Simulation summary

According to r2SCAN-D4//ωB97X-D3(BJ), the gas-phase dissociative ionization e⁻ + Mo(C4H6)(CO)3 → Mo(CO)3 + 1,3-C4H6⁺ + 2 e⁻ (ligand: butadiene) (remark: not checked against measurements) has a thermochemical threshold energy at 0 K of 10.95 eV.